DFT results

The band of the Si-O stretch of OH bonded to Si (mixed with the motion of the slab's own bonds; the higher in wavenumber of 2 such; 3 modes per cell) at the reacting site before the step O-Hf(C5H5)2Cl* + H2O → O-Hf(C5H5)2(OH)* + HCl (earlier: HfCp2Cl2 binds at O-H and loses Cl as HCl) on (101) surface of α-cristobalite SiO₂ with 4.9 Q³ silanols/nm² (cell covering 1.6 square nanometres) was studied in GGA-PBEsol (remark: such values missed their lab check in r2SCAN+rVV10), where its intensity-weighted centroid of the harmonic frequencies equals 936 cm-1.